Q: What does DFT-PBEsol give for Mn2Co2SiGe (space group P-3m1, No. 164) ((2+2) SL)?
A: The enthalpy of formation is -0.35 eV atom⁻¹.

Task: estimate the HSE06+D3(BJ) result for 1T-TaSe2 (remark: doubtful: it includes the strain energy of another functional's geometry).
Answer: enthalpy of formation -0.87 eV atom⁻¹